At the DFT (r2SCAN) level, Cd3Au3Ag2 (space group C2/m) shows an E_f of -0.15 eV per atom.

At the PET-OMat-S (machine-learned potential) level, ZrTiVN3 (space group P312) shows an E_f of -1.29 eV per atom.